Simulation summary

gaseous CaF2⁻, doublet, anion of: calcium difluoride by ωB97X-D3(BJ) => Hirshfeld atomic charge of Ca 0.04 e, Hirshfeld net atomic charge on each fluorine -0.52 e, net Hirshfeld spin population at the Ca site 0.98, Hirshfeld Nα − Nβ for each F atom 0.01
gaseous CaMe, name: methylcalcium by ωB97X-D3(BJ) => Hirshfeld atomic charge of Ca 0.43 e, Hirshfeld charge on the CH₃ ligand -0.43 e, net Hirshfeld spin population at the Ca site 0.94, Hirshfeld spin on the Me ligand 0.06